Compound	Symmetry	System	Theory	Mean of the two principal surface stresses (tension positive) [N/m]
FeNb4Si(001) surface	#124	top layer half a layer of FeSi, then 4 Nb	r2SCAN meta-GGA	2.2
LaOBr (lanthanum oxybromide)	#129	(001) face, top layer Br, then La	r2SCAN meta-GGA	0.9